Crystal  System  Method  Remark  A_iso(⁹³Nb) [MHz]
m-HfO2  niobium on the hafnium site adjacent to fluorine in an interstitial position, charge -1, spin 1/2, about C1 symmetry, nucleus: Nb with 7 O at 2.02 to 2.35 Å and 1 F at 2.50 Å, part of the defect and with the most spin  DD-PBE0 on HSE06 geometries  transition-metal guests' couplings missed their lab check; much of the isotropic part may be the PAW potential's error; the PAW potential put a test molecule's isotropic part far off; the orbital term is left out, and may be large  -284